Computed values

Mg₃Fe₃As₄O₁₆ in P2₁/c, No. 14 / r2SCAN+U shifted to the HSE06 gap / refractive index n (λ → ∞): 1.77 / high-frequency dielectric constant ε_∞: 3.15 / refractive index at a wavelength of 589 nm: 1.80 / static electronic birefringence: 0.032 / birefringence at a wavelength of 589 nm: 0.035 / Abbe number: 37
Ba2Zn4In3Al in P-4m2 / r2SCAN / Re(ε) at 633 nm: -2.7 / imaginary part of the relative permittivity at 633 nm: 20
AlGa₄Au₃Ba₂ in P-4m2, No. 115 / r2SCAN / C_abs/V of a small sphere in water (400–700 nm): 20 μm²/μm³ / C_abs/V of a small sphere in water (700–1350 nm): 6.0 μm²/μm³
NbNaKBr₆ in P-31c, No. 163 / r2SCAN+rVV10 / average atomic basin volume of potassium from Bader analysis: 21.9 Å³ / average atomic basin volume of sodium from Bader analysis: 9.5 Å³ / average atomic basin volume of niobium from Bader analysis: 13.4 Å³ / average atomic basin volume of bromine from Bader analysis: 41.2 Å³
Rb3KCu2Sb2 in Pm / r2SCAN+rVV10 / theoretical E_g (direct): 1.39 eV / theoretical band gap with SOC: 1.37 eV
Li₂CeCmMo₄O₁₆ in P-4, No. 81 / r2SCAN+U / M_tot: 8 μB per formula unit / saturation magnetic polarisation J_s: 0.30 T
Pt₂La₃Si₂N₃ in I4/mmm, No. 139 / r2SCAN / occupation n_5d per La atom: 1.6 / normalized first moment of the occupied La 5d projected density of states about E_F: -2.99 eV / occupation n_4f per La atom: 0.2 / normalized first moment of the occupied La 4f projected density of states about E_F: -2.53 eV / occupation n_5d per Pt atom: 8.9 / normalized first moment of the occupied Pt 5d projected density of states about E_F: -4.90 eV
PuMnCd₂O₆ in R-3, No. 148 / r2SCAN+U / cell volume per atom: 12.6 Å³/atom
IrLa₂Si₃ in Fmmm, No. 69 / r2SCAN / cell volume per atom: 21.8 Å³/atom
TiCrAgS₄ in P2/m, No. 10 / r2SCAN / minimum Ti–S interatomic distance: 2.36 angstrom / minimum Cr–S interatomic distance: 2.40 angstrom / minimum Ag–S interatomic distance: 2.67 angstrom
Mg₂ScCSb in P4/mmm, No. 123 / r2SCAN / electronic density of states at the Fermi level N(E_F): 0.097 per eV per atom
BeMgTe₂ in Pmn2₁, No. 31 / r2SCAN+rVV10 / electron effective mass along [010]: 0.27 m_0 / electron m* (∥ a): 0.36 m_0 / c-axis electron effective mass: 0.72 m_0
Ir₅Sr₂Ge₄ in Fmmm, No. 69 / r2SCAN / ħω_p (intraband, unscreened): 3.95 eV / minimum unscreened plasma energy over polarizations: 1.82 eV / lowest-energy plasmon: 16.79 eV / LSPR quality factor −ε′/ε″ (λ = 633 nm): 0.18 / solar absorptance of an opaque sample: 45 % / visible light transmittance of a 10 nm film: 34 %
Ni15IrZn4 in P4/mmm / r2SCAN / ω_p: 3.92 eV / square root of the mean-square Fermi velocity: 3.08 ×10⁵ m/s / ρ_0 × λ: 12.2 ×10⁻¹⁶ Ω m² / lowest plasma frequency ω_p: 3.21 eV / maximum plasma frequency: 4.23 eV / ρλ product along the best axis: 9.98 ×10⁻¹⁶ Ω m²
Mg2NiO3 in P-3m1 / r2SCAN+U / ab-plane effective electron mass: 2.2 m_0 / c-axis electron effective mass: 2.9 m_0
Y2ScCu in P4mm / r2SCAN / ħω_p (intraband, unscreened): 2.92 eV / minimum unscreened plasma energy over polarizations: 1.84 eV / lowest-energy plasmon: 12.18 eV / LSPR quality factor −ε′/ε″ (λ = 633 nm): 0.26 / solar absorptance of an opaque sample: 43 % / visible light transmittance of a 10 nm film: 33 %